Calculated properties

| formula | symmetry | functional | result |
|---|---|---|---|
| YPt₃As | I4mm | r²SCAN | worst-axis ρ0λ 19.0 ×10⁻¹⁶ Ω m² |
| Ba₂Pt₂Zn | Fdd2 | r²SCAN | worst-axis ρ0λ 45.7 ×10⁻¹⁶ Ω m² |
| PtAg15 | P-6m2 | r²SCAN | worst-axis ρ0λ 13.1 ×10⁻¹⁶ Ω m² |
| SrCu₂Zn | R3m | r²SCAN | worst-axis ρ0λ 26.2 ×10⁻¹⁶ Ω m² |
| Hf₃Cu₆Ga₅ | Immm | r²SCAN | worst-axis ρ0λ 22.4 ×10⁻¹⁶ Ω m² |
| La₅Ga₂Te | I4/mcm | r²SCAN | worst-axis ρ0λ 35.7 ×10⁻¹⁶ Ω m²; spin polarization of the current -5 % |
| YNiZnGe2 | I-4m2 | r²SCAN | worst-axis ρ0λ 24.4 ×10⁻¹⁶ Ω m² |
| Rb₂ThPuSe₄ | P2/m | r2SCAN+rVV10 | worst-axis ρ0λ 812 ×10⁻¹⁶ Ω m² |